Sc5Ru4Au (space group P4/mmm)
functional: SOGGA
remark: doubtful: it includes the strain energy of another functional's geometry
energy of formation: -0.56 eV/atom

RhPd8(100) (space group I4/mmm), 8.2 Å film
functional: WC
work function: 4.75 eV

MoCr2 (space group P63/mmc), neutral C interstitial, 36-atom cell, Cr-rich
functional: PBEsol
defect formation energy: 0.28 eV

Ti5Cr3N8 (space group P4mm), C substitutional on N (site 7 of 8), 6.25% C
functional: PBEsol+DMFT
largest lasting moment of a d shell in the paramagnet: 2.105 μB
largest instantaneous moment of a d shell: 2.618 μB

Ag2Zn3Ga2(100) (space group C2/m), 8.6 Å film
functional: PET-OMat-S (machine-learned potential)
surface energy: 0.70 J/m2

Hg2Zn3Se4Te (space group R3m)
functional: r2SCAN
calculated gap between filled and empty levels: 0.180 eV

Ir8Te3S9 (space group P1)
functional: LDA
remark: doubtful: it includes the strain energy of another functional's geometry
energy of mixing from Ir2S3 and Ir2Te3 in the Pbcn structure: 153.8 meV/atom

Sr3MgP (space group Pm-3m), As substitutional on P, 1 in 8
functional: HSE06
density of states within about 0.4 eV of the Fermi level: 0.692 states/eV per atom

La2Cu4Zn3Ga (space group P-4m2), neutral Zn vacancy (4-fold site), 30-atom cell, from the pure elements
functional: LDA
remark: doubtful: it includes the strain energy of another functional's geometry
defect formation energy: 1.28 eV

discandium carbide (Sc2C) (space group P-3m1), (10-10) face, 8.5 Å film
functional: HSE06
work function: 2.79 eV

Y6RhZn5 (space group Cmmm), (010) surface, 7.4 Å film
functional: r2SCAN
surface energy: 1.21 J/m2

Ga6PAs5(100) (space group C2), 11.9 Å film
functional: r2SCAN+SOC
electron affinity: 3.98 eV